Calculated properties

Within DFT (r2SCAN), TiSn3O8 in #7 is found to have a shear modulus of 96 GPa and an E of 248 GPa. ordered Sn0.5Si0.5As in #156 was studied in r2SCAN+rVV10, where its shear modulus equals 20 GPa and its E equals 48 GPa. TiVB2 in #38 was studied in DFT (PBEsol), where its shear modulus equals 213 GPa and its E equals 498 GPa. Within DFT (r2SCAN), D03 Fe3Co in Fm-3m is found to have a shear modulus of 100 GPa and an E of 258 GPa. Within r2SCAN+rVV10, CaPbSe2 in R-3m is found to have a shear modulus of 32 GPa and an E of 81 GPa. Within DFT (r2SCAN), ordered ZnGa0.5Al0.5 in #123 is found to have a shear modulus of 20 GPa and an E of 57 GPa. Within r2SCAN+D4, Zr2CCl2 in #164 is found to have a shear modulus of 28 GPa and an E of 71 GPa. ScTaIr2Sb2 in #122 was studied in DFT (r2SCAN), where its shear modulus equals 75 GPa and its E equals 196 GPa. Within r2SCAN+rVV10, ZnSe2O5 in #60 is found to have a shear modulus of 33 GPa and an E of 86 GPa. Within DFT (r2SCAN), WO3 in #157 is found to have a shear modulus of 57 GPa and an E of 149 GPa. Within DFT (PBEsol), ThHfGe2C12 in #156 is found to have a shear modulus of 5 GPa and an E of 15 GPa. Within DFT (r2SCAN), Fe2Ga in #164 is found to have a shear modulus of 69 GPa and an E of 181 GPa.